DFT results

LaScCu4 (Cmmm, #65)
functional: HSE06 hybrid DFT
density of states within about 0.4 eV of the Fermi level: 0.567 states/eV per atom

Zr5In (P-62m, #189), molybdenum atom occupying a zirconium lattice site (MoZr) (next to 2 In and 10 Zr), substituted fraction x = 1/30
functional: rev-vdW-DF2
density of states within about 0.4 eV of the Fermi level: 1.065 states/eV per atom

antiperovskite Co3CuN
functional: DFT (PBEsol)
density of states within about 0.4 eV of the Fermi level: 1.093 states/eV per atom
spin polarisation near the Fermi level: -52.58 %
largest spin moment on one atom: 1.251 μB

Ni2AgAl3 (P3m1, #156), cobalt atom occupying a nickel lattice site (CoNi) (6-fold site), substituted fraction x = 1/8
functional: optB88-vdW
density of states within about 0.4 eV of the Fermi level: 0.528 states/eV per atom

Sc3HfSn2C2 (P3m1, #156)
functional: vdW-DF3-opt1
density of states within about 0.4 eV of the Fermi level: 0.341 states/eV per atom

SrLa2Bi9 (P4/mmm)
functional: r2SCAN+SOC
density of states within about 0.4 eV of the Fermi level: 0.600 states/eV per atom

Y2Co3Ge (P6_3/mmc, #194)
functional: r2SCAN meta-GGA
density of states within about 0.4 eV of the Fermi level: 1.131 states/eV per atom

Mg7CuO8 (P4/mmm, #123), neutral vacancy on the oxygen sublattice (VO) (site 1 of 4), 64 atoms per supercell
functional: DFT (PBEsol)
density of states within about 0.4 eV of the Fermi level: 0.138 states/eV per atom